Computed values

Calculations on Bi substituting for Pt in a sheet of PtTe2 (1 in 12) with DFT (PBE) yield a computed widest gap near the Fermi level of 0.578 eV and a computed gap between filled and empty levels of 0.051 eV.
With DFT (PBEsol), we obtain for Na4LiF5 (R-3m) a computed widest gap near the Fermi level of 6.335 eV and a computed gap between filled and empty levels of 6.335 eV.